First-principles data

amorphous InGaZnO4 with a low mass density of 4.75 g cm⁻³, Ga atom (bonded to 5 O at 1.83 to 2.12 Å), defect-free, quenched sample 6 | HSE06 on r2SCAN geometries (remark: such values missed their lab check; a learned potential made the glass) | nuclear quadrupole coupling constant C_Q of ⁷¹Ga -18.5 MHz